Task: estimate the PBEsol+DMFT result for Zr3MoPt2 (P4/mmm, no. 123).
Answer: largest lasting moment of a d shell in the paramagnet 0.087 μB, largest instantaneous moment of a d shell 1.708 μB and mass enhancement of the quasiparticles 1.031

Q: What does PBEsol+DMFT give for PbRuTeO6 (P312, no. 149) (at 5 GPa)?
A: The largest lasting moment of a d shell in the paramagnet is 1.658 μB and the largest instantaneous moment of a d shell is 2.033 μB.

Q: What does PBEsol+DMFT give for Nb3CrC4 (Pm-3m, no. 221) (+2% biaxial strain in the (001) plane, other dimensions held)?
A: The largest lasting moment of a d shell in the paramagnet is 1.935 μB and the largest instantaneous moment of a d shell is 2.602 μB.

Task: estimate the PBEsol+DMFT result for FeC2 (Cmmm) (on the lattice of FeB2).
Answer: largest lasting moment of a d shell in the paramagnet 0.702 μB, largest instantaneous moment of a d shell 1.812 μB and mass enhancement of the quasiparticles 1.953

Q: What does PBEsol+DMFT give for NbPt2Al3 (P4/mmm, no. 123)?
A: The largest lasting moment of a d shell in the paramagnet is 0.045 μB, the largest instantaneous moment of a d shell is 1.712 μB and the mass enhancement of the quasiparticles is 1.032.

Task: estimate the PBEsol+DMFT result for TiWTaC3 (Imm2, no. 44).
Answer: largest lasting moment of a d shell in the paramagnet 0.085 μB, largest instantaneous moment of a d shell 1.508 μB and mass enhancement of the quasiparticles 1.028

Q: What does PBEsol+DMFT give for TiMo5 (Cmmm, no. 65)?
A: The largest lasting moment of a d shell in the paramagnet is 0.051 μB, the largest instantaneous moment of a d shell is 1.753 μB and the mass enhancement of the quasiparticles is 1.101.

Task: estimate the PBEsol+DMFT result for AuPd3 (I4/mmm, no. 139) (on the lattice of AuCu3).
Answer: largest lasting moment of a d shell in the paramagnet 0.086 μB, largest instantaneous moment of a d shell 0.684 μB and mass enhancement of the quasiparticles 1.134